When interstitial palladium diffusion in sinoite (disilicon dinitride oxide) (path: the lowest for long-range travel along one line, charge +1) is calculated with HSE06 (remark: a rival form or path lies close; not checked against measurements), the volume of migration, defined as +∂E_m/∂p is 4.7 Å³.

When interstitial bromine diffusion in alpha-beryllia (path: the lowest for long-range travel within one plane, charge +1) is calculated with r2SCAN (remark: a rival form or path lies close; not checked against measurements), the volume of migration, defined as +∂E_m/∂p is -0.7 Å³, the biaxial strain sensitivity of the activation energy for migration, (001) plane, tension positive is -15 meV/%, the (∂E_m/∂ε)_min over orientations, uniaxial stress along [100], tension positive is -59 meV/% and the upper limit over orientations of the slope of hopping barrier versus tensile strain, uniaxial loading along [100] is 30 meV/%.

When Au migration by the vacancy mechanism in θ-TaN (P-6m2) (path: the lowest for long-range travel within one plane, on Ta's site, paired with a vacancy of Ta) is calculated with RPBE (remark: a rival form or path lies close; not checked against measurements), the volume of migration, defined as +∂E_m/∂p is 1.1 Å³, the biaxial strain sensitivity of the activation energy for migration, (001) plane, tension positive is -95 meV/%, the (∂E_m/∂ε)_min over orientations, uniaxial stress along [100], tension positive is -89 meV/% and the upper limit over orientations of the slope of hopping barrier versus tensile strain, uniaxial loading along [100] is 77 meV/%.

We ran r2SCAN on Sn migration by the interstitial mechanism in cubic Sc2O3 (Ia-3) (path: the lowest for long-range travel, charge +4) (remark: a rival form or path lies close; not checked against measurements) and found that its volume of migration, defined as +∂E_m/∂p is 9.7 Å³, its lowest slope of migration energy vs. tensile biaxial strain in the (001) plane among hop orientations is -205 meV/%, its dE_m/dε for in-plane biaxial strain, (001) plane (ε > 0 in tension, max. over orientations) is -65 meV/%, its (∂E_m/∂ε)_min over orientations, uniaxial stress along [110], tension positive is -112 meV/% and its upper limit over orientations of the slope of hopping barrier versus tensile strain, uniaxial loading along [110] is 14 meV/%.

We ran HSE06 on Vac_As-mediated Se_As diffusion in CuAu-type In0.5Ga0.5As (an ordered alloy, path: the lowest for long-range travel within one plane, charge +2) (remark: the pair may not be bound; a rival form or path lies close; not checked against measurements) and found that its volume of migration, defined as +∂E_m/∂p is 11.5 Å³, its biaxial strain sensitivity of the activation energy for migration, (001) plane, tension positive is -150 meV/%, its minimum strain derivative of the migration barrier over orientations, for tensile strain under uniaxial stress along [100] of the tetragonal cell is -99 meV/% and its highest slope of migration energy versus tensile strain among orientations, uniaxial stress along [100] (tetragonal axes) is -48 meV/%.

When interstitial copper diffusion in fluorite calcium fluoride (path: the lowest for long-range travel, charge +2) is calculated with HSE06 (remark: a rival form or path lies close; not checked against measurements), the volume of migration, defined as +∂E_m/∂p is 12.6 Å³.

When interstitial carbon diffusion in fcc nickel (path: the lowest for long-range travel) is calculated with RPBE (remark: this method missed its lab check), the volume of migration, defined as +∂E_m/∂p is 3.1 Å³, the lowest slope of migration energy vs. tensile biaxial strain in the (111) plane among hop orientations is -96 meV/%, the dE_m/dε for in-plane biaxial strain, (111) plane (ε > 0 in tension, max. over orientations) is -33 meV/% and the strain derivative of the migration barrier for uniaxial stress along [100] (tensile strain positive) is -10 meV/%.